r2SCAN with HSE06's shift run on amorphous La50Sc50 oxide (remark: a learned potential made the glass) finished: calculated Tauc optical gap = 5.21 eV, index of refraction (n) for 633 nm light = 2.097
r2SCAN+rVV10 run on non-crystalline (Al2O3)0.205(ZrO2)0.289(TiO2)0.265(SiO2)0.241 (remark: a learned potential made the glass) finished: density = 3.699 g/cc, Young's modulus E = 107 GPa, avg. CN of cations = 4.99, mean bond distance = 1.895 angstrom, formation energy per atom = -3.26 eV atom⁻¹
r2SCAN with HSE06's shift run on non-crystalline Sb46Te21Se33 (at.%) (remark: a learned potential made the glass) finished: index of refraction (n) for 1550 nm light = 4.356
r2SCAN with HSE06's shift run on non-crystalline Al0.53Si0.47O1.14N0.4 (remark: a learned potential made the glass) finished: calculated Tauc optical gap = 5.50 eV, index of refraction (n) for 633 nm light = 1.717